A neutral vacancy on the carbon sublattice in ZrTa$_2$AlC$_2$ (#194) (48-atom host supercell, chemical potentials taken from the elemental phases) was studied in r²SCAN+D3(BJ)-ATM, where its energy of formation equals 2.55 eV.